Calculated properties

We ran r²SCAN on rubidium mercury fluoride (Rb5Hg3F12) (P-62m) and found that its states at the Fermi level is 0.39 per eV per atom.
When magnesium nickel boride (MgNi4B4) (P42/n) is calculated with r²SCAN, the volume is 9.8 Å³ per atom.
We ran r²SCAN on yttrium zirconium silicide (Y4ZrSi3) (P-31m) and found that its electrons outside the atoms per formula unit is 0.45.
When Mg6Rh2Ir intermetallic (P-3m1) is calculated with r²SCAN, the electrons per atom (filled shells, Rh 4d) is 8.9, the band centre from the Fermi level (filled shells, Rh 4d) is -1.92 eV, the electrons per atom (filled shells, Ir 5d) is 8.8 and the band centre from the Fermi level (filled shells, Ir 5d) is -1.98 eV.
When C18H24Cl2N4O2 (P-1) is calculated with r2SCAN+rVV10 shifted to the HSE06 gap, the refractive index at long wavelengths is 1.77, the electronic permittivity is 3.12, the refractive index at 589 nm is 1.81, the birefringence at long wavelengths is 0.356, the birefringence at 589 nm is 0.405 and the Abbe number is 25.
When MgZr2Pt intermetallic (P4mm) is calculated with r²SCAN, the shear modulus is 47.6 GPa, the Young's modulus is 123 GPa, the Poisson ratio is 0.29, the density is 8.27 g/cm³, the hydrostatic bulk modulus is 95.3 GPa and the universal anisotropy index is 0.94.
When cesium indium arsenide (Cs3InAs2) (Ibam) is calculated with r2SCAN+rVV10, the mean Bader charge (Cs) is 0.68 e, the mean Bader charge (In) is 0.64 e and the mean Bader charge (As) is -1.35 e.
We ran r2SCAN+rVV10 on La5NiTe2 (Pbam) (remark: metallic, and in good metals electrons carry most of the heat) and found that its bulk over shear modulus is 2.10, its longitudinal sound speed is 3.42 km/s, its transverse sound speed is 1.84 km/s, its mean sound speed is 2.06 km/s, its Debye temperature is 197 K and its minimum lattice thermal conductivity is 0.41 W/(m K).
We ran r²SCAN on ordered Hf0.5Zr1.5Rh (P4mm) and found that its resistivity times mean free path along worst axis is 18.0 ×10⁻¹⁶ Ω m².
When potassium calcium phosphide (KCaP) (P4/nmm) is calculated with HSE06, the calculated least direct gap is 2.68 eV and the calculated band gap with spin-orbit coupling is 2.47 eV.
We ran r2SCAN+U on MgMnO3 (Pnma) and found that its electron density of states mass is 1.1 m_e, its effective density of conduction states at 300 K is 3e+19 per cm³, its distance to the next conduction band of its spin is 0.55 eV, its hole mass is 2.0 m_e, its hole density of states mass is 2.8 m_e and its effective density of valence states at 300 K is 1.2e+20 per cm³.
When yttrium iron arsenide (YFe6As4) (P-6m2) is calculated with r²SCAN, the volume is 14.8 Å³ per atom.